Simulation summary

Calculations on a hydroxyl's O at interstitial H (charge +1) in a-InGaZnO<sub>4</sub> (low density, 5.24 g/cc) with r2SCAN with a full core hole (remark: such values missed their lab check; a learned potential made the glass; some sites aren't minima in HSE06; some sites include a lasting rearrangement of the glass) yield an onset of the O K-edge absorption (where the cross-section reaches 0.25 Mb, with 1 eV broadening, calibrated to ZnO's measured peak, mean over the 3 sites where it's bonded to 1 In and 1 Ga) of 533.39 eV, an onset of the O K-edge absorption (where the cross-section reaches 0.25 Mb, with 1 eV broadening, calibrated to ZnO's measured peak, mean over the 3 sites where it's bonded to 1 In and 2 Zn) of 533.57 eV, a centroid of the O K-edge absorption (over 528 to 548 eV, with 1 eV broadening, calibrated to ZnO's measured peak, mean over 16 sites) of 539.29 eV, a centroid of the O K-edge absorption (over 528 to 548 eV, with 1 eV broadening, calibrated to ZnO's measured peak, lowest of 16 sites) of 538.93 eV, a centroid of the O K-edge absorption (over 528 to 548 eV, with 1 eV broadening, calibrated to ZnO's measured peak, highest of 16 sites) of 539.75 eV and a scatter (1σ) of the centroid of the O K-edge absorption (over 16 sites) of 0.25 eV.